First-principles data

Q: What does rev-vdW-DF2 give for the decomposition of surface-bound NH₃ to surface-bound NH₂ and H on Ru(10-15) with 8.9 coadsorbed NH per nm² (supercell area of 1.35 nm²) (remark: this method missed its lab check on clean surfaces' barriers)?
A: The transition-state energy relative to the adsorbed reactant is 1.28 eV, the reverse activation energy relative to the separately adsorbed products is 1.59 eV, the TS energy vs. gas-phase reactant is 0.40 eV and the change in transition-state energy from the clean surface, with both energies relative to the gas is 0.90 eV.

Task: estimate the HISS result for interstitial H near the interface of SiO2 on Si0.5Ge0.5(001) strained to Si (4.0 Å into the Si0.5Ge0.5 from interface 2, bonded to 2 Si at charge +1, bonded to 1 Si at charge -1, Fermi level at the VBM of Si0.5Ge0.5, against H2 molecules) (remark: one site in one model; not checked against measurements).
Answer: ΔEf, charge state 0 1.72 eV and ΔEf, charge state -1 2.13 eV

Task: estimate the LDA on r²SCAN+rVV10 geometries result for (0001)-oriented wurtzite Al₀.₆₇Sc₀.₃₃N between short-circuited titanium-terminated TiN(111) electrodes (8 cation planes thick, ordered alloy with zigzag chains of the rarer cation, rock-salt TiN strained to fit the film, abrupt single-domain model, with 1 N removed and 1 O added for each outermost cation at its top interface) (remark: not checked against measurements; the electrode is strained by up to 5.6%; a band edge is near the Fermi level in r2SCAN+rVV10, so carriers may spill into the film).
Answer: ΦBn(P↑) − ΦBn(P↓), averaged over both interfaces -1.00 eV

Task: estimate the RPBE//rev-vdW-DF2 result for the reaction Ti(CH3)2* + H* → Ti(CH3)* + CH4* on Si/Ti-terminated Ti5Si3(0001) (remark: this method puts whole depositions too far uphill; the program warned about an electronic state).
Answer: reaction energy E_rxn, non-interacting separate adsorbates 1.00 eV

Task: estimate the HSE06 on r²SCAN geometries result for an In atom (bonded to 6 O; to 5 O without the defect; 2.63 Å from the defect) at interstitial H (charge +1; as a hydroxyl; nearest metals In at 2.6 Å, In at 2.6 Å, In at 2.6 Å, In at 2.7 Å and Zn at 2.8 Å) in amorphous In-Zn oxide (In:Zn = 2:1) (remark: such values missed their lab check, which had only other elements; a learned potential made the glass; includes a lasting rearrangement of the glass).
Answer: ¹¹⁵In quadrupolar coupling constant C_Q 117 MHz

Task: estimate the transition-state theory with Eckart tunneling on ωB97M-V//ωB97X-D3(BJ) (ωB97X-V for some structures) result for the gas-phase ligand exchange MoOCl4 + Al(N(CH3)2)3 → MoO(N(CH3)2)Cl3 + Al(N(CH3)2)2Cl (remark: not checked against measurements; in ωB97M-V at 300 °C it's limited by collisions, so only an upper bound; overstated, as the saddle lies below the reactants).
Answer: log₁₀ reaction probability per collision (100 °C, high-pressure limit) 0.0, log₁₀ reaction probability per collision (200 °C, high-pressure limit) 0.0, log₁₀ reaction probability per collision (300 °C, high-pressure limit) -0.1 and log₁₀ reaction probability per collision (400 °C, high-pressure limit) -0.6

Q: What does RPBE//rev-vdW-DF2 give for SiH₂I₂ on silicon-terminated tetragonal WSi₂(112) with a pre-existing N(CH₃)₂ coverage of 4.0 per nm² (supercell area of 1.24 nm²) (remark: the same calculation in rev-vdW-DF2 missed its lab check on clean surfaces)?
A: The surface binding energy of the adsorbate, Eb (negative if bound) is 0.25 eV and the change in adsorbate binding energy from the clean surface (positive = weakened, negative = strengthened) is 0.06 eV.

Task: estimate the PBE0-D3(BJ)/SMD//B3LYP-D4 result for aqueous Zn-Te scission with HBr as the etching species (Zn(OH)(H₂O)₂-TeH cluster for ZnTe) (3 extra explicit H2O, [preassociated etchant] = 1 M, via initial coordination of the entering group to the metal) (remark: this method missed its lab check; the change with temperature is unreliable; the metal has fewer neighbors than in many solids, so may react far more easily than its film; the metal may hold too few waters; ωB97M-V's barriers on metals are below measured ones).
Answer: per-bond log10 TST rate (rate in s⁻¹) for 1 M preassociated etchant at T = 80 °C 4.8

Q: What does ωB97M-V//ωB97X-D3(BJ) give for gaseous NiMe2(cod) (name: (1,5-cyclooctadiene)dimethylnickel) (remark: not checked against measurements)?
A: The first adiabatic ionization energy (cation relaxes to a rearranged structure) is 4.98 eV and the VDE of the anion is 2.00 eV.

Task: estimate the HSE06 on r²SCAN+rVV10 geometries result for rock-salt ZnO doped with 8.33 at.% Co (cation basis) (fully relaxed Zn₄₄Co₄O₄₈ supercell, one special quasi-random structure) (remark: not checked against measurements).
Answer: VBM relative to wurtzite, aligned at the anions -0.24 eV and lowest unoccupied level relative to that of the wurtzite phase, aligned at the anions 0.29 eV

Q: What does HISS give for a missing O atom near the interface of noncrystalline Al₂O₃ with the β-Ga₂O₃(-201) surface (6.0 Å into the β-Ga2O3 from interface 1, at a site bonded to 4 Ga, Fermi level at the VBM of β-Ga2O3, against O2 molecules) (remark: one site in one model; not checked against measurements)?
A: The ΔEf, charge state +2 is -2.47 eV, the ΔEf, charge state +1 is 1.86 eV and the ΔEf, charge state 0 is 5.46 eV.

Q: What does RPBE ΔSCF on r²SCAN+rVV10 geometries give for an O atom (bonded to Mo, and to 3 Mo of the surface) of intact adsorbed MoOCl4 on Mo(110)-(2×1) with 0.5 ML of O in threefold hollow sites (at a coverage of 0.89/nm²) (remark: its lab check passed, but had no case like this; partly dissociated, with a bond stretched by over 18%; at best metastable, as a reacted form is lower)?
A: The O 1s binding energy (referenced to the Fermi level, calibrated to one measured line) is 530.73 eV.

Task: estimate the hybrid DFT (HSE06) result for Hf on Al's site next to Zr on Al's site in alpha-Al2O3 in R-3c (charge +1, spin 1/2, about C3 symmetry, nucleus: Hf with 6 O at 2.00 to 2.13 Å, part of the defect, 2.75 Å from the atom with the most spin) (remark: hardly checked against measurements for such a metal; the orbital term is left out, and may be large; the isotropic part lacks core polarization).
Answer: principal component of A(¹⁷⁷Hf) with the smallest absolute value -0.03 MHz, intermediate-magnitude principal value of the ¹⁷⁷Hf hyperfine tensor -0.03 MHz and ¹⁷⁷Hf principal hyperfine coupling constant (largest in magnitude) 12.7 MHz

Q: What does r²SCAN+rVV10 give for α-cristobalite SiO₂(101) bearing 4.9 single silanols per nm², after substitution of 1.2 OH per nm² by Cl (1.63 nm² supercell)?
A: The change in vacuum level on surface modification, aligned to the potential in the slab interior is 0.17 eV.

Q: What does r²SCAN+rVV10 give for a single tantalum adatom at an A-type step, with its square microfacet, on Pt(111) (remark: the adatom is metastable, as it's lower once it enters or rearranges the surface; the slab's magnetism may be an artefact)?
A: The E(step foot) − E(terrace) is -1.757 eV.

Task: estimate the DFT (r2SCAN) result for a silicon vacancy close to the Si(001)/Al₂O₃ interface (site coordinated to 4 Si in the Si layer, 4.6 Å below its upper (001) interface with Al₂O₃ (interface 1)) (remark: one site in one model; one charge is only metastable; a nearby site is lower; a lower state of another sort isn't counted; not converged with the cell's size; the same calculation in HSE06 missed its lab check).
Answer: Et − Ev (+2/+1), Si -0.34 eV

Task: estimate the DD-PBE0 on r²SCAN+rVV10 geometries result for SrTiO₃ (perovskite, 8 f.u. cell, 1 Pb in place of Sr) (stress-free, space group R3) (remark: not checked against measurements).
Answer: computed band-gap energy 3.50 eV

Q: What does rev-vdW-DF2 on r²SCAN+rVV10 geometries give for the reaction Ge-Se + H2S → Ge-SH + H-Se of one molecule with one Ge-Se bond in amorphous GeSe2 (at one 2.38 Å bond picked for a low product, with the attacked Ge bonded to 4 Se, and the leaving Se to 2 Ge at an angle of 81° to the bond) (remark: not checked against measurements; a learned potential made the glass)?
A: The pre-reactive complex energy relative to the separated reactants (free molecule and empty glass) is -0.42 eV.

Task: estimate the RPBE//rev-vdW-DF2 result for atomic H adsorbed on Al/Ni-terminated NiAl(110) precovered with 6.4 O per nm² (0.94 nm² cell) (remark: the same calculation in rev-vdW-DF2 missed its lab check on clean surfaces; the search may have missed a lower arrangement of the layer).
Answer: E_form (ref. H₂(g)) -0.19 eV and change in adsorbate binding energy from the clean surface (positive = weakened, negative = strengthened) -0.01 eV

Task: estimate the DD-PBE0 result for nitrogen substituting for oxygen in amorphous gallium zinc oxide with Ga:Zn = 2:1 (averaged across sites) (remark: a learned potential made the glass; not checked against measurements, and a related check on crystals missed; a single hole may be bound too weakly).
Answer: (+1/0) charge transition level below the CBM 2.11 eV, (0/-1) charge transition level below the CBM 1.92 eV, (+1/0) charge transition level above the VBM 2.32 eV and (0/-1) charge transition level above the VBM 2.51 eV

Q: What does r²SCAN on HSE06 geometries give for Ca on Hf's site next to Ta on Hf's site in monoclinic HfO2 in P21/c (charge -2, spin 1/2, about C1 symmetry, nucleus: O with 3 Hf at 2.09 to 2.29 Å and 1 Ta at 2.26 Å, 2.26 Å from the atom with the most spin)?
A: The ¹⁷O nuclear quadrupole coupling e²Qq/h is -1.12 MHz and the Voronoi spin population of the atom is 0.040 electrons.

Q: What does harmonic transition-state theory on rev-vdW-DF2 give for the reaction Zn(C2H5)2* → Zn(C2H5)* + C2H5* on Ir(111) precovered with 4.8 C2H5 per nm² (1.03 nm² cell) (remark: this method missed its lab check on clean surfaces' barriers; may be too fast, as any rise to the separated fragments isn't counted)?
A: The log10 of the reactive sticking coefficient at 300 °C, neglecting site blocking by the layer is -1.2.

Task: estimate the harmonic transition-state theory on optB88-vdW//rev-vdW-DF2 result for the reaction HCO* → CO* + H* on Si-terminated ZrSi₂(021) (axes c < a < b) (remark: the same calculation in rev-vdW-DF2 missed its lab check on barriers).
Answer: log₁₀ of the forward rate constant kf (s⁻¹) at 200 °C 3.5, log₁₀ of the forward rate constant kf (s⁻¹) at 300 °C 5.2, log₁₀ of the forward rate constant kf (s⁻¹) at 400 °C 6.4 and 300 °C reverse rate constant per site at unit coverages, log10(k/s⁻¹) 2.6

Task: estimate the rev-vdW-DF2//r²SCAN+rVV10 result for the etch step H2O2(g) → H2O (near the surface, with no covalent bond to it) + O (on the site's neighbour Si and a further Si), with the surface's Si-Si and P-Si parted (the first reaction of H2O2 near the Si-Si back bond of (*Si)2(*SiH)SiH; doped with P; P in place of a subsurface Si, two bonds from the site) on hydrogen-passivated Si(100)-2×1 surface with one hydrogen atom on each dimer atom (cell area 1.18 nm²) (remark: not checked against measurements; a state is metallic, and so sensitive to the k-mesh).
Answer: reactant adsorption energy (negative if bound) -0.30 eV